Crystal, Case, Functional, Remark, Result
amorphous ternary oxide containing indium and gallium in a mole ratio of 1 to 5, "Ga atom (bonded to 4 O; 3.40 Å from the defect) at an O vacancy holding one H (charge -1; as H on metal; the missing O was bonded to 1 In and 2 Ga; nearest metals Ga at 1.4 Å, Ga at 1.6 Å, In at 2.4 Å, Ga at 2.8 Å and Ga at 3.4 Å)", HSE06 on r2SCAN geometries, "such values missed their lab check; a learned potential made the glass; metals trap two of the electrons, and in HSE06 such forms are almost never as stable as charge +1", ⁷¹Ga quadrupole coupling constant (C_Q) 10.9 MHz
non-crystalline In–Ga–Zn oxide with [In]:[Ga]:[Zn] = 3:2:1, "Ga atom (bonded to 5 O at 1.86 to 2.30 Å), sample 3, generated by quenching, no defect introduced", LAK on r2SCAN geometries, such values missed their lab check; a learned potential made the glass, ⁷¹Ga quadrupole coupling constant (C_Q) 12.1 MHz
amorphous Ga2O3, "Ga atom (bonded to 5 O at 1.89 to 2.02 Å) (the higher in coupling of 2 such), defect-free, quenched sample 5", LAK on r2SCAN geometries, such values missed their lab check; a learned potential made the glass, ⁷¹Ga quadrupole coupling constant (C_Q) 16.1 MHz
non-crystalline In–Ga–Zn oxide with [In]:[Ga]:[Zn] = 2:3:1, "Ga atom (bonded to 4 O; 3.99 Å from the defect) at interstitial H (charge -1; as a hydroxyl; nearest metals Ga at 2.4 Å, Ga at 2.8 Å, Zn at 2.8 Å, In at 2.9 Å and In at 3.1 Å)", DFT (r2SCAN), "such values missed their lab check; a learned potential made the glass; it may ionize in a larger cell; metals trap two of the electrons, and in HSE06 such forms are almost never as stable as charge +1; includes a lasting rearrangement of the glass", ⁷¹Ga quadrupole coupling constant (C_Q) -10.6 MHz; asymmetry parameter η of the electric field gradient tensor 0.46
amorphous ternary oxide containing gallium and zinc in a mole ratio of 5 to 1, "Ga atom (bonded to 5 O; 3.85 Å from the defect) at an O vacancy with one H 2.4 Å away (charge -1; as H on metal; the missing O was bonded to 3 Ga; the metals nearest to the vacant site are Ga at 1.5 Å, Ga at 1.7 Å, Ga at 2.1 Å, Ga at 3.1 Å and Zn at 3.4 Å)", DFT (r2SCAN), "such values missed their lab check; a learned potential made the glass; metals trap two of the electrons; the sign means little, as η is near 1", ⁷¹Ga quadrupole coupling constant (C_Q) -8.0 MHz; asymmetry parameter η of the electric field gradient tensor 0.98
amorphous ternary oxide containing indium and gallium in a mole ratio of 1 to 2, "Ga atom (bonded to 5 O; to 4 O without the defect; 2.56 Å from the defect) at interstitial H (charge -1; as a hydroxyl; nearest metals Ga at 2.5 Å, Ga at 2.6 Å, In at 2.6 Å, Ga at 2.8 Å and In at 2.8 Å)", LAK on r2SCAN geometries, "such values missed their lab check; a learned potential made the glass; metals trap two of the electrons, and in HSE06 such forms are almost never as stable as charge +1; includes a lasting rearrangement of the glass", ⁷¹Ga quadrupole coupling constant (C_Q) -24.3 MHz
amorphous ternary oxide containing gallium and zinc in a mole ratio of 1 to 1, "Ga atom (with a share of the trapped electrons; neighbours O at 1.87, 1.89 and 1.96 Å; nearest metal Zn at 2.37 Å; 2.72 Å from the defect) at an O vacancy holding one H (charge -1; as H on metal; the missing O was bonded to 1 Ga and 2 Zn; nearest metals Zn at 1.5 Å, Zn at 2.1 Å, Ga at 2.7 Å, Ga at 2.9 Å and Ga at 3.4 Å)", LAK on r2SCAN geometries, "such values missed their lab check; a learned potential made the glass; metals trap two of the electrons; the sign means little, as η is near 1", ⁷¹Ga quadrupole coupling constant (C_Q) -24.9 MHz; asymmetry parameter η of the electric field gradient tensor 0.98
amorphous In-Ga oxide (In:Ga = 1:1), "Ga atom (bonded to 4 O at 1.84 to 1.89 Å), defect-free, quenched sample 8", LAK on r2SCAN geometries, such values missed their lab check; a learned potential made the glass, ⁷¹Ga quadrupole coupling constant (C_Q) 19.3 MHz
non-crystalline In–Ga–Zn oxide with [In]:[Ga]:[Zn] = 5:1:6, "Ga atom (bonded to 4 O at 1.83 to 1.90 Å), sample 5, generated by quenching, no defect introduced", r2SCAN with semicore states, such values missed their lab check; a learned potential made the glass, ⁷¹Ga quadrupole coupling constant (C_Q) -11.1 MHz
amorphous ternary oxide containing gallium and zinc in a mole ratio of 2 to 1, "Ga atom (bonded to 4 O; 3.61 Å from the defect) at an O vacancy (charge +2; the missing O was bonded to 2 Ga and 1 Zn; nearest metals Zn at 2.6 Å, Zn at 3.0 Å, Ga at 3.1 Å, Ga at 3.2 Å and Ga at 3.6 Å)", LAK on r2SCAN geometries, "such values missed their lab check; a learned potential made the glass; the sign means little, as η is near 1", ⁷¹Ga quadrupole coupling constant (C_Q) 9.0 MHz
non-crystalline In–Ga–Zn oxide with [In]:[Ga]:[Zn] = 1:4:1, "Ga atom (bonded to 5 O; 3.78 Å from the defect) at interstitial H (charge -1; as H on metal; nearest metals Ga at 1.7 Å, Zn at 1.9 Å, Zn at 2.6 Å, Ga at 3.1 Å and Ga at 3.3 Å)", LAK on r2SCAN geometries, such values missed their lab check; a learned potential made the glass; usually not the lowest form at this charge, ⁷¹Ga quadrupole coupling constant (C_Q) 15.8 MHz
non-crystalline In–Ga–Zn oxide with [In]:[Ga]:[Zn] = 5:1:3, "Ga atom (bonded to 4 O at 1.79 to 1.94 Å), sample 5, generated by quenching, no defect introduced", LAK on r2SCAN geometries, "such values missed their lab check; a learned potential made the glass; the sign means little, as η is near 1", ⁷¹Ga quadrupole coupling constant (C_Q) -20.3 MHz